Computed values

According to r2SCAN meta-GGA, Hf2C [Fd-3m] has a magnetization M of 0.00 μB per atom.